DFT results

When orthorhombic RuPdAlGa (space group Pmmm) is calculated with DFT (r2SCAN), the electron-phonon resistivity at 300 K is 7.2 μΩ cm.

We ran hybrid DFT (HSE06) on orthorhombic BaMg2Au (space group Cmcm) and found that its K0 is 29 GPa.